Relaxed structures from a DFT study of interstitial O near the interface of SiO2 on Si(110)

They can include metastable forms and reference structures, such as a clean host or a free molecule. Learned potentials proposed many of the starting structures, and made any amorphous part.

A periodic cell (H6O74Si152), relaxed in r2SCAN:
232
Lattice="10.8886 0 0 0 11.5491 0 -0.1241 0.8352 31.0585" pbc="T T T"
Si 1.518 4.094 0.518
Si 1.5 0.309 0.605
Si 7.923 2.15 0.631
Si 7.959 6.077 0.632
Si 2.863 6.039 0.682
Si 1.436 7.892 0.656
Si 2.724 9.862 0.694
Si 6.624 0.202 0.835
Si 2.9 2.197 0.761
Si 6.673 4.128 0.844
Si 8.067 9.92 0.802
Si 6.685 8.029 0.852
Si 9.505 2.195 2.43
Si 0.03 4.112 2.422
Si 9.521 6.037 2.441
Si 0.015 0.293 2.487
Si -0.003 7.955 2.54
Si 9.542 9.904 2.616
Si 4.071 6.038 2.698
Si 3.993 9.879 2.685
Si 5.344 0.245 2.766
Si 4.051 2.204 2.783
Si 5.401 4.116 2.778
Si 5.383 7.99 2.771
Si 8.188 2.193 4.445
Si 8.192 6.04 4.449
Si 1.297 0.279 4.499
Si 1.29 4.124 4.463
Si 1.3 7.962 4.522
Si 6.82 0.268 4.576
Si 2.64 2.204 4.613
Si 6.839 4.119 4.591
Si 2.656 6.042 4.555
Si 6.833 7.968 4.592
Si 2.64 9.894 4.573
Si 8.184 9.898 4.553
Si 10.86 0.275 6.448
Si 9.503 2.196 6.412
Si 10.854 4.125 6.414
Si 9.502 6.05 6.42
Si 5.431 0.276 6.481
Si 4.064 2.203 6.487
Si 5.439 4.123 6.483
Si 4.063 6.043 6.455
Si 5.432 7.969 6.485
Si 10.86 7.969 6.464
Si 4.062 9.898 6.462
Si 9.512 9.898 6.488
Si 8.143 2.201 8.348
Si 1.344 4.126 8.342
Si 1.351 0.278 8.368
Si 6.781 0.277 8.409
Si 2.709 2.204 8.402
Si 6.783 4.126 8.405
Si 2.71 6.05 8.38
Si 8.143 6.051 8.355
Si 1.353 7.975 8.38
Si 6.78 7.974 8.415
Si 2.714 9.902 8.395
Si 8.138 9.899 8.402
Si -0.008 0.282 10.296
Si 5.423 0.278 10.335
Si 4.061 2.205 10.328
Si 9.511 2.204 10.268
Si -0.011 4.128 10.269
Si 5.421 4.132 10.323
Si 4.062 6.056 10.311
Si 9.517 6.06 10.274
Si -0.001 7.979 10.312
Si 5.422 7.982 10.338
Si 4.062 9.904 10.333
Si 9.527 9.902 10.309
Si 2.707 2.197 12.248
Si 8.143 2.213 12.19
Si 1.345 4.136 12.203
Si 6.79 4.145 12.231
Si 2.709 6.064 12.232
Si 8.153 6.066 12.194
Si 8.154 9.908 12.228
Si 1.34 11.823 12.235
Si 1.345 7.987 12.259
Si 6.793 7.993 12.264
Si 2.713 9.908 12.266
Si 6.796 11.827 12.257
Si 4.109 2.204 14.148
Si 9.511 2.21 14.09
Si -0.035 4.143 14.104
Si 9.493 6.081 14.118
Si 5.43 4.142 14.153
Si 4.082 6.087 14.15
Si -0.008 7.976 14.198
Si 5.429 8.013 14.191
Si 4.042 9.914 14.228
Si 9.536 9.906 14.173
Si 5.457 11.807 14.199
Si -0.013 11.855 14.163
Si 1.452 4.153 15.912
Si 7.946 9.868 15.883
Si 2.772 2.217 16.049
Si 8.216 2.212 16.033
Si 2.696 6.114 16.039
Si 8.101 6.056 16.009
Si 6.796 4.108 16.061
Si 1.343 11.9 16.082
Si 1.261 8.012 16.196
Si 6.684 7.952 16.237
Si 2.654 9.926 16.154
Si 6.789 11.867 16.195
Si 0.173 4.255 17.811
Si 9.641 2.419 17.901
Si 9.52 6.02 17.862
Si 4.076 2.246 18.016
Si 5.456 4.137 18.005
Si 4.011 5.995 17.977
Si 0.166 0.538 18.114
Si 10.679 8.027 18.089
Si 5.333 11.82 18.09
Si 5.225 7.973 18.189
Si 3.864 9.986 18.196
Si 9.883 10.191 18.762
O 8.586 2.807 19.112
O 8.281 10.331 19.075
H 3.186 2.302 19.205
O 1.056 4.237 19.209
O 8.596 5.555 19.15
O 3.087 5.912 19.332
O 1.24 12.022 19.342
O 6.368 4.177 19.384
O 2.88 10.227 19.455
O 6.184 11.795 19.499
O 6.085 7.669 19.576
Si 7.952 4.175 19.715
Si 1.91 5.211 20.189
O 10.662 10.274 20.191
Si 7.323 10.927 20.247
Si 1.471 10.586 20.365
Si 0.457 7.875 20.473
O 0.951 6.351 20.786
O 1.553 8.938 20.968
H 10.002 7.947 21.078
Si 6.14 8.172 21.11
O 6.717 9.682 21.076
O 8.275 4.132 21.268
O 8.073 11.91 21.281
O 2.519 4.358 21.397
O 4.669 8.204 21.785
O 1.7 11.357 21.796
O 7.033 7.192 22.058
O 3.091 1.96 22.325
O 4.949 3.87 22.333
Si 3.359 3.546 22.484
Si 8.715 4.587 22.735
Si 7.731 0.799 22.804
O 6.663 1.993 22.839
O 9.209 6.135 22.822
Si 2.021 0.898 22.924
O 9.925 3.674 23.249
Si 8.125 7.255 23.276
Si 6.087 3.386 23.392
Si 4.475 8.306 23.389
O 8.454 8.846 23.448
O 0.73 1.717 23.47
O 7.03 11.12 23.549
O 9.081 1.187 23.574
O 7.34 4.392 23.591
O 3.26 9.263 23.78
H 0.391 9.607 23.906
Si 10.21 2.261 23.984
O 2.931 3.946 24.007
O 4.135 6.829 23.986
O 5.861 8.869 24.037
Si 7.255 9.679 24.199
O 2.634 11.715 24.241
O 0.815 9.798 24.747
O 5.343 3.248 24.833
O 7.81 6.835 24.83
Si 2.383 10.201 24.761
Si 3.875 3.749 25.316
Si 3.588 6.663 25.507
O 10.104 2.51 25.589
O 1.99 6.932 25.589
O 7.618 9.911 25.757
O 10.263 7.119 25.91
O 9.026 4.856 26.122
O 3.956 5.188 26.061
Si 8.789 6.456 26.068
O 3.253 2.638 26.295
O 2.858 10.009 26.304
H 6.657 12.227 26.284
O 4.34 7.798 26.372
Si 9.446 3.425 26.747
Si 0.797 7.032 26.671
Si 6.769 10.856 26.781
O 5.318 10.211 26.96
Si 4.059 9.236 27.061
O 8.12 2.772 27.422
O 8.111 7.022 27.421
O 1.357 1.285 27.576
O 0.894 5.748 27.637
Si 2.637 2.255 27.722
O 1.015 8.283 27.663
O 10.463 3.589 28.001
O 7.471 10.846 28.24
O 9.855 12.003 28.35
O 2.17 3.608 28.489
O 9.683 9.397 28.502
O 3.724 1.461 28.632
Si 0.798 4.464 28.582
O 3.842 8.872 28.629
O 7.373 4.935 28.726
Si 0.532 12.098 28.748
Si 7.442 3.336 28.779
Si 7.407 6.535 28.78
Si 0.362 9.153 28.834
O 5.918 2.824 28.861
O 5.897 7.12 28.871
O 1.108 10.592 28.922
Si 8.928 10.778 28.883
Si 4.75 7.977 29.63
Si 4.792 2.039 29.695
O 8.295 2.892 30.1
O 0.568 4.876 30.136
O 8.289 6.976 30.084
O 0.662 1.312 30.177
O 0.486 8.48 30.301
O 3.762 6.977 30.44
O 8.852 10.863 30.494
O 5.513 0.877 30.559
O 5.505 8.984 30.646
H 3.544 10.7 30.613
O 4.001 3.026 30.707
H 5.584 5.02 30.778

A periodic cell (H6O74Si152), relaxed in HSE06:
232
Lattice="10.8886 0 0 0 11.5491 0 -0.1241 0.8352 31.0585" pbc="T T T"
Si 1.521 4.078 0.549
Si 1.517 0.308 0.639
Si 7.937 2.157 0.647
Si 2.864 6.031 0.702
Si 7.968 6.077 0.663
Si 1.447 7.892 0.692
Si 2.736 9.86 0.73
Si 2.917 2.195 0.789
Si 8.065 9.926 0.826
Si 6.63 0.213 0.853
Si 6.684 4.129 0.872
Si 6.694 8.027 0.886
Si 9.513 2.195 2.45
Si 0.035 4.11 2.448
Si 0.021 0.293 2.505
Si 9.532 6.036 2.464
Si 0.003 7.955 2.565
Si 9.551 9.905 2.629
Si 4.076 6.033 2.715
Si 4.005 9.879 2.712
Si 5.354 0.246 2.783
Si 4.067 2.205 2.803
Si 5.411 4.117 2.801
Si 5.386 7.987 2.796
Si 1.305 0.279 4.508
Si 8.196 2.193 4.46
Si 1.297 4.123 4.481
Si 8.201 6.04 4.464
Si 1.31 7.962 4.539
Si 6.833 0.267 4.585
Si 2.645 2.204 4.622
Si 6.851 4.12 4.607
Si 2.662 6.04 4.569
Si 6.842 7.966 4.609
Si 2.646 9.895 4.59
Si 8.192 9.895 4.563
Si -0.024 0.273 6.447
Si 9.511 2.195 6.424
Si 10.86 4.125 6.428
Si 9.511 6.05 6.428
Si 5.439 0.276 6.48
Si 4.074 2.202 6.485
Si 5.446 4.123 6.491
Si 4.072 6.041 6.463
Si -0.021 7.968 6.474
Si 5.438 7.968 6.495
Si 4.074 9.897 6.468
Si 9.519 9.895 6.493
Si 1.354 4.123 8.349
Si 1.362 0.273 8.354
Si 6.788 0.275 8.402
Si 2.716 2.202 8.389
Si 8.148 2.2 8.356
Si 6.793 4.126 8.406
Si 2.719 6.046 8.384
Si 8.148 6.053 8.354
Si 1.366 7.973 8.381
Si 6.785 7.972 8.42
Si 2.724 9.898 8.393
Si 8.144 9.897 8.401
Si 4.073 2.205 10.302
Si 9.52 2.199 10.274
Si -0.011 4.128 10.27
Si 5.434 4.13 10.321
Si 4.071 6.051 10.311
Si 9.532 6.06 10.259
Si 0.005 7.979 10.303
Si 5.434 7.974 10.346
Si 4.075 9.896 10.323
Si 9.526 9.895 10.305
Si -0.007 11.823 10.266
Si 5.428 11.825 10.318
Si 2.699 2.209 12.199
Si 8.159 2.2 12.202
Si 1.336 4.134 12.204
Si 6.828 4.148 12.213
Si 2.704 6.054 12.222
Si 8.182 6.065 12.179
Si 1.345 7.979 12.249
Si 2.713 9.897 12.243
Si 8.172 9.898 12.23
Si 1.355 11.819 12.18
Si 6.812 11.814 12.218
Si 6.809 7.976 12.263
Si 4.161 2.23 14.03
Si 9.524 2.189 14.116
Si -0.031 4.124 14.125
Si 5.468 4.157 14.121
Si 4.075 6.07 14.133
Si 9.501 6.066 14.117
Si 0.001 11.819 14.092
Si 5.445 11.825 14.126
Si -0.026 7.983 14.176
Si 5.441 7.978 14.194
Si 4.087 9.89 14.164
Si 9.504 9.899 14.171
Si 2.887 2.23 15.945
Si 1.54 11.873 15.866
Si 1.43 4.078 15.967
Si 2.661 6.065 16.009
Si 8.082 6.066 15.994
Si 8.201 2.188 16.055
Si 6.796 4.104 16.06
Si 1.282 7.984 16.138
Si 2.724 9.862 16.093
Si 8.076 9.9 16.061
Si 6.772 11.845 16.062
Si 6.685 7.993 16.208
O 0.737 0.576 17.259
Si 9.518 5.941 17.814
Si 0.135 4.123 17.892
Si 3.963 6.015 17.939
Si 4.128 2.215 17.961
Si 5.414 4.176 17.985
Si 10.701 7.966 18.032
Si 9.325 9.898 18.031
Si 5.42 11.807 17.997
Si 9.481 2.344 18.063
Si 5.215 7.971 18.181
Si 3.909 10.019 18.151
Si 10.563 11.828 18.435
H 3.152 2.217 19.089
O 8.364 2.886 19.13
O 8.559 5.609 19.122
O 0.989 4.259 19.308
O 3.036 5.921 19.294
O 6.371 11.697 19.338
O 6.256 4.342 19.402
O 8.345 9.932 19.367
O 2.93 10.391 19.442
O 5.992 7.68 19.623
Si 7.836 4.291 19.722
O 0.527 11.528 19.786
Si 1.883 5.271 20.208
Si 0.301 7.874 20.329
Si 7.327 10.797 20.272
Si 1.685 10.618 20.47
O 0.985 6.474 20.796
H 9.852 7.936 20.946
O 1.147 9.15 20.865
Si 6.026 8.173 21.155
O 6.519 9.713 21.153
O 8.198 4.241 21.267
O 8.048 11.83 21.285
O 2.517 4.467 21.443
O 4.553 8.19 21.836
O 2.021 11.389 21.836
O 6.938 7.212 22.112
O 3.102 2.072 22.398
O 4.956 3.953 22.368
Si 3.363 3.661 22.528
Si 8.697 4.617 22.732
Si 7.7 0.809 22.777
O 6.633 2.011 22.781
O 9.157 6.174 22.835
Si 2.094 0.962 22.994
O 9.934 3.696 23.18
Si 8.06 7.277 23.3
O 0.712 1.692 23.425
Si 6.087 3.395 23.395
Si 4.403 8.338 23.441
O 9.053 1.238 23.516
O 8.378 8.869 23.455
O 7.362 4.364 23.631
O 7.001 11.171 23.587
O 3.175 9.286 23.83
Si 10.198 2.284 23.935
O 4.09 6.865 24.046
O 2.942 4.044 24.053
O 5.787 8.931 24.053
Si 7.196 9.717 24.21
O 2.672 11.792 24.329
H 0.357 9.23 24.663
O 0.772 10.091 24.695
O 5.337 3.243 24.832
Si 2.371 10.278 24.824
O 7.806 6.859 24.865
Si 3.894 3.781 25.346
O 10.084 2.548 25.538
Si 3.589 6.678 25.575
O 1.986 6.923 25.675
O 7.575 9.928 25.764
O 10.275 7.155 25.944
O 9.057 4.888 26.136
O 4.001 5.209 26.108
Si 8.794 6.481 26.096
O 3.25 2.668 26.305
O 2.866 10.023 26.348
H 6.639 12.25 26.303
O 4.34 7.824 26.415
Si 9.454 3.439 26.733
Si 0.788 7.025 26.75
Si 6.761 10.881 26.804
O 5.314 10.241 27.017
Si 4.066 9.257 27.112
O 8.131 2.8 27.425
O 8.123 7.035 27.452
O 1.385 1.286 27.606
Si 2.653 2.27 27.738
O 0.852 5.761 27.723
O 1.007 8.298 27.703
O 10.487 3.569 27.976
O 7.498 10.875 28.239
O 9.88 12.015 28.384
O 2.176 3.622 28.494
O 9.693 9.418 28.534
O 3.755 1.491 28.632
Si 0.79 4.441 28.62
O 7.385 4.948 28.734
O 3.852 8.876 28.671
Si 7.46 3.352 28.794
Si 7.413 6.544 28.809
Si 0.556 12.106 28.78
O 5.94 2.839 28.881
O 5.904 7.124 28.894
Si 0.365 9.17 28.881
Si 8.939 10.8 28.908
O 1.122 10.599 28.954
Si 4.809 2.059 29.713
Si 4.759 7.972 29.666
O 8.309 2.914 30.114
O 8.29 6.976 30.113
O 0.694 1.315 30.204
O 0.557 4.819 30.175
O 0.489 8.496 30.34
O 3.766 6.972 30.463
O 8.836 10.877 30.51
O 5.524 0.897 30.575
H 3.553 10.698 30.648
O 4.003 3.033 30.718
O 5.515 8.971 30.679
H 5.6 5.023 30.801

A periodic cell (H6O74Si152, charge -1, net moment 1 μB), relaxed in HSE06:
232
Lattice="10.8886 0 0 0 11.5491 0 -0.1241 0.8352 31.0585" pbc="T T T"
Si 1.514 4.092 0.535
Si 1.5 0.31 0.638
Si 7.953 6.084 0.647
Si 7.92 2.159 0.66
Si 2.858 6.041 0.697
Si 1.433 7.895 0.681
Si 2.722 9.863 0.731
Si 2.898 2.199 0.787
Si 8.049 9.928 0.816
Si 6.612 0.215 0.859
Si 6.67 4.135 0.87
Si 6.674 8.032 0.87
Si 0.023 4.119 2.436
Si 0.008 0.299 2.508
Si 9.5 2.202 2.454
Si 9.514 6.043 2.457
Si -0.011 7.961 2.557
Si 9.535 9.91 2.622
Si 4.064 6.042 2.713
Si 3.99 9.884 2.714
Si 5.338 0.252 2.788
Si 4.051 2.212 2.803
Si 5.398 4.125 2.801
Si 5.376 7.994 2.789
Si 1.292 0.287 4.514
Si 8.183 2.201 4.464
Si 1.283 4.133 4.475
Si 8.188 6.048 4.463
Si 1.293 7.97 4.537
Si 6.817 0.276 4.591
Si 2.632 2.213 4.626
Si 6.836 4.128 4.61
Si 2.649 6.049 4.567
Si 6.828 7.975 4.605
Si 2.632 9.902 4.594
Si 8.18 9.904 4.559
Si 9.499 2.204 6.425
Si 10.849 4.135 6.425
Si 9.497 6.059 6.43
Si 5.426 0.285 6.491
Si 10.854 0.283 6.458
Si 4.059 2.212 6.495
Si 5.433 4.133 6.495
Si 4.058 6.052 6.464
Si 5.426 7.978 6.496
Si 10.855 7.977 6.477
Si 4.058 9.906 6.475
Si 9.506 9.906 6.49
Si 1.341 4.136 8.348
Si 1.348 0.286 8.373
Si 6.776 0.285 8.415
Si 2.705 2.213 8.405
Si 8.137 2.21 8.356
Si 6.78 4.137 8.412
Si 2.707 6.059 8.388
Si 8.136 6.064 8.361
Si 1.349 7.984 8.39
Si 6.773 7.984 8.422
Si 2.71 9.91 8.404
Si 8.135 9.909 8.399
Si -0.015 0.288 10.295
Si 5.42 0.288 10.339
Si 4.06 2.214 10.325
Si 9.508 2.212 10.272
Si -0.021 4.141 10.27
Si 5.418 4.141 10.326
Si 4.061 6.067 10.314
Si 9.512 6.071 10.275
Si -0.008 7.991 10.319
Si 5.423 7.992 10.35
Si 4.061 9.912 10.335
Si 9.517 9.911 10.302
Si 2.694 2.214 12.233
Si 8.14 2.215 12.191
Si 1.338 4.149 12.196
Si 6.794 4.152 12.227
Si 2.704 6.074 12.231
Si 8.151 6.078 12.196
Si 8.168 9.916 12.226
Si 1.34 11.833 12.226
Si 1.343 7.997 12.263
Si 6.795 8.006 12.269
Si 2.71 9.918 12.263
Si 6.795 11.827 12.252
Si 4.107 2.209 14.114
Si 9.518 2.209 14.085
Si -0.038 4.15 14.1
Si 5.426 4.151 14.139
Si 4.091 6.103 14.134
Si 9.5 6.092 14.114
Si -0.019 11.842 14.145
Si -0.014 7.997 14.199
Si 5.44 8.023 14.206
Si 4.05 9.923 14.21
Si 9.511 9.912 14.16
Si 5.451 11.831 14.189
Si 1.465 4.147 15.9
Si 2.775 2.206 16.017
Si 8.207 2.209 16.017
Si 6.817 4.122 16.027
Si 2.705 6.113 16.019
Si 8.1 6.088 15.998
Si 8.097 9.903 16.024
Si 2.655 9.92 16.128
Si 6.801 11.847 16.139
Si 1.341 11.891 16.061
Si 1.268 8.002 16.189
Si 6.716 8.01 16.21
Si 0.177 4.25 17.792
Si 9.532 6.012 17.832
Si 9.655 2.404 17.873
Si 4.035 5.99 17.949
Si 4.1 2.232 17.968
Si 5.471 4.128 17.957
Si 5.365 11.811 18.04
Si 0.148 0.503 18.089
Si 10.742 7.983 18.133
Si 5.243 7.977 18.151
Si 3.875 9.991 18.161
Si 9.885 10.123 18.704
O 8.617 2.796 19.1
O 8.604 5.537 19.117
O 8.305 10.279 19.116
H 3.205 2.294 19.152
O 1.045 4.271 19.199
O 6.384 4.149 19.336
O 3.129 5.87 19.31
O 1.211 12.008 19.323
O 2.885 10.242 19.41
O 6.211 11.773 19.456
O 6.076 7.684 19.563
Si 7.963 4.16 19.675
O 10.703 10.194 20.125
Si 1.937 5.211 20.173
Si 7.327 10.909 20.232
Si 1.479 10.573 20.331
Si 0.53 7.886 20.471
O 1.052 6.37 20.825
O 1.615 8.958 20.983
H 10.092 7.93 21.119
Si 6.138 8.174 21.093
O 6.691 9.69 21.08
O 8.26 4.128 21.238
O 8.053 11.899 21.282
O 2.529 4.316 21.365
O 4.678 8.182 21.791
O 1.67 11.373 21.765
O 7.041 7.202 22.045
O 3.079 1.941 22.343
O 4.941 3.838 22.327
Si 3.35 3.525 22.469
Si 8.693 4.575 22.703
Si 7.72 0.777 22.801
O 9.196 6.115 22.811
Si 1.99 0.886 22.908
O 6.654 1.97 22.861
O 9.891 3.655 23.235
Si 8.127 7.246 23.262
Si 6.076 3.369 23.385
Si 4.486 8.295 23.386
O 0.708 1.713 23.468
O 8.464 8.832 23.451
O 9.066 1.167 23.578
O 7.321 4.383 23.563
O 7.027 11.1 23.555
O 3.297 9.277 23.784
H 0.425 9.548 23.894
Si 10.185 2.252 23.975
O 2.93 3.944 23.992
O 4.116 6.832 23.995
O 5.876 8.837 24.042
Si 7.261 9.659 24.194
O 2.588 11.699 24.231
O 0.836 9.735 24.739
O 5.336 3.247 24.829
O 7.823 6.827 24.823
Si 2.39 10.186 24.755
Si 3.867 3.746 25.3
Si 3.577 6.659 25.512
O 10.076 2.513 25.582
O 1.981 6.922 25.617
O 7.622 9.899 25.751
O 10.257 7.104 25.942
O 9.007 4.852 26.137
O 3.946 5.181 26.051
Si 8.778 6.45 26.074
O 3.243 2.641 26.287
O 2.875 10.006 26.298
H 6.646 12.212 26.264
O 4.331 7.784 26.384
Si 0.791 7.035 26.696
Si 9.441 3.426 26.75
Si 6.776 10.846 26.768
O 5.333 10.192 26.967
Si 4.066 9.228 27.06
O 8.091 7.015 27.425
O 8.129 2.776 27.456
O 1.372 1.285 27.607
Si 2.646 2.264 27.722
O 0.895 5.77 27.681
O 1.002 8.294 27.677
O 10.477 3.599 27.986
O 7.49 10.859 28.218
O 9.871 12.006 28.38
O 2.175 3.618 28.479
O 9.687 9.407 28.534
O 3.745 1.489 28.628
Si 0.803 4.466 28.592
O 3.853 8.871 28.631
Si 7.453 3.345 28.81
O 7.379 4.94 28.751
Si 7.401 6.537 28.794
Si 0.546 12.098 28.775
O 5.93 2.839 28.898
O 5.89 7.112 28.89
Si 0.364 9.159 28.856
O 1.115 10.592 28.943
Si 8.928 10.789 28.894
Si 4.746 7.976 29.642
Si 4.792 2.057 29.713
O 8.299 2.909 30.133
O 0.575 4.851 30.15
O 8.276 6.983 30.098
O 0.677 1.303 30.204
O 0.494 8.49 30.321
O 3.75 6.989 30.453
O 8.812 10.876 30.498
O 5.503 0.896 30.583
H 3.539 10.702 30.648
O 3.984 3.031 30.718
O 5.502 8.977 30.658
H 5.58 5.02 30.804

A periodic cell (H6O74Si152, charge -2), relaxed in HSE06:
232
Lattice="10.8886 0 0 0 11.5491 0 -0.1241 0.8352 31.0585" pbc="T T T"
Si 1.51 4.096 0.538
Si 1.493 0.313 0.639
Si 7.948 6.089 0.644
Si 7.915 2.164 0.661
Si 2.854 6.046 0.7
Si 1.428 7.899 0.684
Si 2.717 9.868 0.732
Si 2.893 2.203 0.789
Si 8.043 9.932 0.817
Si 6.606 0.22 0.859
Si 6.665 4.14 0.871
Si 6.666 8.036 0.867
Si 0.019 4.124 2.438
Si 0.004 0.303 2.509
Si 9.495 2.207 2.455
Si 9.508 6.048 2.455
Si 10.874 7.966 2.559
Si 9.53 9.915 2.622
Si 4.061 6.046 2.715
Si 3.987 9.889 2.714
Si 5.336 0.257 2.79
Si 4.047 2.217 2.803
Si 5.396 4.129 2.803
Si 5.373 7.998 2.79
Si 1.29 0.292 4.516
Si 8.182 2.207 4.467
Si 1.28 4.138 4.478
Si 8.187 6.053 4.465
Si 1.291 7.975 4.539
Si 6.816 0.281 4.593
Si 2.632 2.218 4.628
Si 6.834 4.133 4.612
Si 2.648 6.055 4.57
Si 6.826 7.98 4.607
Si 2.632 9.907 4.596
Si 8.18 9.91 4.562
Si 9.499 2.21 6.429
Si 10.85 4.141 6.43
Si 9.497 6.066 6.434
Si 5.427 0.291 6.495
Si 10.855 0.289 6.461
Si 4.059 2.218 6.498
Si 5.434 4.139 6.499
Si 4.058 6.059 6.468
Si 5.428 7.984 6.501
Si 10.856 7.984 6.481
Si 4.058 9.912 6.477
Si 9.505 9.912 6.494
Si 1.35 0.292 8.376
Si 6.778 0.291 8.419
Si 2.708 2.22 8.411
Si 8.14 2.217 8.362
Si 1.343 4.143 8.354
Si 6.782 4.144 8.416
Si 2.71 6.066 8.393
Si 8.139 6.071 8.366
Si 1.35 7.99 8.395
Si 6.776 7.992 8.429
Si 2.713 9.916 8.407
Si 8.14 9.915 8.407
Si -0.01 0.293 10.298
Si 5.426 0.294 10.345
Si 4.064 2.221 10.33
Si 9.515 2.217 10.278
Si -0.015 4.15 10.278
Si 5.424 4.149 10.332
Si 4.066 6.075 10.321
Si 9.516 6.079 10.281
Si -0.004 7.999 10.325
Si 4.066 9.918 10.338
Si 9.517 9.918 10.314
Si 5.43 7.998 10.36
Si 2.699 2.22 12.238
Si 8.149 2.216 12.198
Si 1.347 4.158 12.204
Si 6.807 4.156 12.229
Si 2.713 6.086 12.241
Si 8.159 6.087 12.206
Si 8.185 9.923 12.248
Si 1.343 11.84 12.231
Si 1.344 8.006 12.272
Si 6.804 8.018 12.279
Si 2.714 9.925 12.265
Si 6.802 11.827 12.255
Si 4.121 2.205 14.113
Si 9.529 2.207 14.094
Si -0.032 4.153 14.107
Si 5.435 4.154 14.137
Si 4.122 6.117 14.133
Si 9.513 6.102 14.125
Si -0.024 11.826 14.143
Si -0.02 8.022 14.203
Si 5.469 8.041 14.233
Si 4.063 9.929 14.204
Si 9.472 9.92 14.217
Si 5.467 11.834 14.199
Si 1.485 4.14 15.9
Si 2.785 2.192 16.015
Si 8.196 2.2 16.014
Si 6.836 4.137 16.016
Si 2.726 6.107 16.007
Si 8.095 6.122 15.997
Si 2.664 9.919 16.118
Si 6.848 11.788 16.118
Si 1.338 11.884 16.059
Si 1.291 7.988 16.178
Si 6.789 8.108 16.208
Si 8.316 9.947 16.272
Si 0.182 4.236 17.783
Si 9.553 6.002 17.808
Si 9.665 2.382 17.857
Si 5.482 4.129 17.938
Si 4.056 5.998 17.941
Si 4.128 2.218 17.956
Si 5.405 11.801 18.017
Si 10.804 7.939 18.139
Si 5.27 7.99 18.121
Si 3.887 9.997 18.149
Si 0.126 12.012 18.086
Si 9.834 10.054 18.53
H 3.231 2.285 19.14
O 8.64 2.788 19.097
O 8.625 5.53 19.104
O 1.037 4.302 19.198
O 8.337 10.175 19.231
O 6.4 4.143 19.318
O 3.148 5.869 19.303
O 1.177 12.014 19.331
O 2.875 10.244 19.385
O 6.263 11.761 19.431
O 6.085 7.701 19.554
Si 7.979 4.155 19.653
O 10.749 10.07 19.972
Si 1.941 5.237 20.168
Si 7.338 10.881 20.249
Si 1.458 10.557 20.294
Si 0.549 7.917 20.466
O 1.095 6.399 20.855
O 1.637 8.976 21.024
H 10.117 7.92 21.133
Si 6.126 8.178 21.083
O 6.627 9.71 21.12
O 8.254 4.126 21.227
O 8.046 11.882 21.311
O 2.526 4.312 21.351
O 1.612 11.379 21.743
O 4.666 8.139 21.787
O 7.042 7.208 22.034
O 3.058 1.933 22.339
O 4.928 3.825 22.324
Si 3.334 3.517 22.454
Si 8.681 4.572 22.688
Si 7.706 0.768 22.818
O 9.19 6.109 22.811
Si 1.96 0.875 22.883
O 6.641 1.962 22.877
O 9.871 3.65 23.238
Si 8.125 7.247 23.246
Si 6.065 3.367 23.38
Si 4.48 8.274 23.376
O 0.693 1.711 23.475
O 8.457 8.833 23.453
O 9.046 1.164 23.607
O 7.308 4.384 23.552
O 7.01 11.101 23.591
O 3.298 9.259 23.784
H 0.438 9.515 23.857
Si 10.171 2.249 23.977
O 2.92 3.938 23.983
O 4.11 6.817 24.002
O 5.866 8.821 24.039
Si 7.248 9.646 24.195
O 2.567 11.684 24.207
O 0.827 9.709 24.711
Si 2.378 10.173 24.733
O 5.329 3.256 24.831
O 7.816 6.827 24.814
Si 3.854 3.743 25.291
Si 3.564 6.652 25.513
O 10.074 2.519 25.587
O 1.968 6.921 25.616
O 7.604 9.87 25.76
O 10.244 7.109 25.945
O 8.997 4.857 26.142
O 3.922 5.173 26.056
Si 8.765 6.455 26.066
O 3.233 2.635 26.282
O 2.858 10.002 26.285
H 6.648 12.199 26.261
O 4.314 7.777 26.391
Si 9.433 3.43 26.75
Si 0.779 7.038 26.694
Si 6.765 10.831 26.764
O 5.315 10.193 26.967
Si 4.048 9.228 27.053
O 8.075 7.018 27.419
O 8.12 2.78 27.456
O 1.362 1.286 27.608
Si 2.637 2.266 27.717
O 0.883 5.774 27.683
O 0.994 8.295 27.678
O 10.465 3.603 27.991
O 7.479 10.849 28.217
O 9.861 12.004 28.379
O 2.165 3.62 28.473
O 9.68 9.406 28.536
O 3.736 1.493 28.626
Si 0.794 4.468 28.591
O 3.839 8.877 28.628
O 7.366 4.944 28.75
Si 7.444 3.349 28.808
Si 7.389 6.542 28.789
Si 0.536 12.1 28.776
O 5.921 2.842 28.895
O 5.879 7.118 28.887
Si 0.358 9.16 28.857
O 1.107 10.594 28.942
Si 8.918 10.787 28.893
Si 4.735 7.984 29.639
Si 4.783 2.061 29.712
O 8.29 2.915 30.132
O 8.267 6.987 30.092
O 0.667 1.304 30.205
O 0.572 4.853 30.15
O 0.49 8.492 30.322
O 3.741 6.995 30.451
O 8.803 10.879 30.496
O 5.497 0.902 30.582
H 3.529 10.707 30.645
O 3.975 3.037 30.715
O 5.494 8.983 30.654
H 5.576 5.023 30.804
